Computed values

Formula & Space group & Functional & Mean atomic volume [A^3/atom] \\
\hline
Ti₃MnCu₂Se₈ & R-3m & DFT-r2SCAN & 20.9 \\
Rb2KMnO4 & Imm2 & r²SCAN+U & 20.2 \\